First-principles data

Task: estimate the r²SCAN+rVV10 result for triclinic C₂₆H₃₂N₁₀NiS₂ in P1̄.
Answer: nearest neighbours (C–H) 1.07 Å, nearest neighbours (C–N) 1.18 Å, nearest neighbours (C–S) 1.63 Å and nearest neighbours (Ni–N) 2.05 Å

Task: estimate the DFT-r2SCAN result for Y2ZrCo2 in Immm.
Answer: nearest neighbours (Co–Co) 2.28 Å, nearest neighbours (Zr–Co) 2.57 Å and nearest neighbours (Y–Co) 2.90 Å

Task: estimate the r²SCAN+rVV10 result for PrHIBr in P-3m1.
Answer: nearest neighbours (Pr–H) 2.36 Å, nearest neighbours (Pr–Br) 3.04 Å and nearest neighbours (H–I) 3.21 Å

Q: What does DFT-r2SCAN give for GdScO2 in R-3m?
A: The nearest neighbours (Sc–O) is 2.01 Å and the nearest neighbours (Gd–O) is 2.34 Å.

Q: What does DFT-r2SCAN give for orthorhombic Zn₅Pt₄Sr₂ in Fmmm?
A: The nearest neighbours (Pt–Zn) is 2.50 Å and the nearest neighbours (Sr–Pt) is 3.20 Å.

Task: estimate the DFT-r2SCAN result for CaInAlS4 in Cmcm.
Answer: nearest neighbours (Al–S) 2.24 Å, nearest neighbours (In–S) 2.45 Å and nearest neighbours (Ca–S) 2.81 Å

Q: What does DFT-r2SCAN give for K3TlF4 in I4/mmm?
A: The nearest neighbours (K–F) is 2.62 Å and the nearest neighbours (Tl–F) is 2.69 Å.

Q: What does r²SCAN+U give for monoclinic V₂SbP₃O₁₂ in C2/c?
A: The nearest neighbours (P–O) is 1.50 Å, the nearest neighbours (V–O) is 1.93 Å and the nearest neighbours (Sb–O) is 2.31 Å.

Task: estimate the DFT-r2SCAN result for monoclinic ordered Cu₂Hg₀.₆Zn₀.₄SnS₄ in C2.
Answer: nearest neighbours (Cu–S) 2.29 Å, nearest neighbours (Zn–S) 2.36 Å, nearest neighbours (Sn–S) 2.44 Å and nearest neighbours (Hg–S) 2.56 Å

Task: estimate the DFT-r2SCAN result for monoclinic SnCs₂H₄F₁₀ in P2₁/c.
Answer: nearest neighbours (H–F) 0.96 Å, nearest neighbours (Sn–F) 1.95 Å and nearest neighbours (Cs–F) 3.07 Å

Task: estimate the DFT-r2SCAN result for ScIr2Ga in P4/mmm.
Answer: nearest neighbours (Ir–Ga) 2.70 Å and nearest neighbours (Sc–Ir) 2.70 Å

Q: What does DFT-r2SCAN give for trigonal InGdRb₂O₄ in P3̄m1?
A: The nearest neighbours (In–O) is 2.27 Å, the nearest neighbours (Gd–O) is 2.32 Å and the nearest neighbours (Rb–O) is 2.86 Å.

Task: estimate the DFT-r2SCAN result for tetragonal Al₈Hf in I4/mmm.
Answer: nearest neighbours (Al–Al) 2.82 Å and nearest neighbours (Hf–Al) 2.87 Å

Q: What does DFT-r2SCAN give for Hf2Ga3 in P4/m?
A: The nearest neighbours (Ga–Ga) is 2.71 Å and the nearest neighbours (Hf–Ga) is 2.72 Å.

Task: estimate the DFT-r2SCAN result for orthorhombic ZnPdNiCa₂ in Imm2.
Answer: nearest neighbours (Ni–Zn) 2.45 Å, nearest neighbours (Pd–Zn) 2.60 Å and nearest neighbours (Ca–Ni) 2.97 Å

Q: What does r²SCAN+rVV10 give for orthorhombic CdCaBaAs₂ in Cmc2₁?
A: The nearest neighbours (Cd–As) is 2.69 Å, the nearest neighbours (Ca–As) is 2.95 Å and the nearest neighbours (Ba–As) is 3.27 Å.

Q: What does DFT-r2SCAN give for orthorhombic Al₉Ag₂Ba₃ in Immm?
A: The nearest neighbours (Ag–Al) is 2.72 Å, the nearest neighbours (Al–Al) is 2.76 Å and the nearest neighbours (Ba–Al) is 3.36 Å.

Task: estimate the r²SCAN+rVV10 result for orthorhombic Al₂Ba₃Sb₄ in Pnma.
Answer: nearest neighbours (Al–Sb) 2.68 Å and nearest neighbours (Ba–Sb) 3.41 Å

Q: What does DFT-r2SCAN give for orthorhombic Al₁₀Pd₂La in Fmmm?
A: The nearest neighbours (Pd–Al) is 2.61 Å, the nearest neighbours (Al–Al) is 2.67 Å and the nearest neighbours (La–Al) is 3.20 Å.

Q: What does r²SCAN+rVV10 give for KBiSnBr6 in P42nm?
A: The nearest neighbours (Bi–Br) is 2.86 Å, the nearest neighbours (Sn–Br) is 2.92 Å and the nearest neighbours (K–Br) is 3.16 Å.

Task: estimate the DFT-r2SCAN result for orthorhombic CuFe₂La₆ in Immm.
Answer: nearest neighbours (Fe–Fe) 2.25 Å, nearest neighbours (La–Fe) 2.90 Å and nearest neighbours (La–Cu) 3.11 Å

Task: estimate the DFT-r2SCAN result for hexagonal Fe₆ScSi₆ in P6/mmm.
Answer: nearest neighbours (Si–Si) 2.38 Å, nearest neighbours (Fe–Si) 2.41 Å and nearest neighbours (Sc–Si) 2.72 Å

Task: estimate the r²SCAN+U+rVV10 result for InCrF3 in P-1.
Answer: nearest neighbours (Cr–F) 1.92 Å and nearest neighbours (In–F) 2.37 Å

Task: estimate the DFT-r2SCAN result for TaFeSi in P-62m.
Answer: nearest neighbours (Fe–Si) 2.37 Å and nearest neighbours (Ta–Si) 2.60 Å

Q: What does DFT-r2SCAN give for monoclinic CoGe₁₃Si₁₇P in Pm?
A: The nearest neighbours (Co–P) is 2.15 Å, the nearest neighbours (Co–Si) is 2.19 Å, the nearest neighbours (Si–P) is 2.29 Å, the nearest neighbours (Si–Si) is 2.34 Å, the nearest neighbours (Ge–P) is 2.38 Å and the nearest neighbours (Ge–Si) is 2.38 Å.

Q: What does DFT-r2SCAN give for monoclinic Nb₄Ta₂Si₃C₃ in C2/c?
A: The nearest neighbours (Ta–C) is 2.19 Å, the nearest neighbours (Nb–C) is 2.22 Å and the nearest neighbours (Nb–Si) is 2.64 Å.

Task: estimate the r²SCAN+rVV10 result for monoclinic C₇H₅Br₂NS in P2₁/c.
Answer: nearest neighbours (H–N) 1.03 Å, nearest neighbours (C–H) 1.08 Å, nearest neighbours (C–C) 1.38 Å, nearest neighbours (C–S) 1.65 Å and nearest neighbours (C–Br) 1.89 Å

Q: What does DFT-r2SCAN give for RbAgO in I4/mmm?
A: The nearest neighbours (Ag–O) is 2.05 Å and the nearest neighbours (Rb–O) is 2.82 Å.

Task: estimate the r²SCAN+rVV10 result for monoclinic ScSr₃Sb₃ in P2₁/c.
Answer: nearest neighbours (Sc–Sb) 2.77 Å and nearest neighbours (Sr–Sb) 3.23 Å

Task: estimate the DFT-r2SCAN result for orthorhombic Al₆NiFe₅ in Cmmm.
Answer: nearest neighbours (Fe–Al) 2.52 Å and nearest neighbours (Ni–Al) 2.52 Å

Task: estimate the DFT-r2SCAN result for perovskite YbRbF₃.
Answer: nearest neighbours (Yb–F) 2.27 Å and nearest neighbours (Rb–F) 3.21 Å

Q: What does r²SCAN+rVV10 give for triclinic (C₆H₁₀N₂)(ClO₄)₂ in P1̄?
A: The nearest neighbours (H–N) is 1.03 Å, the nearest neighbours (C–H) is 1.08 Å, the nearest neighbours (C–C) is 1.38 Å and the nearest neighbours (O–Cl) is 1.44 Å.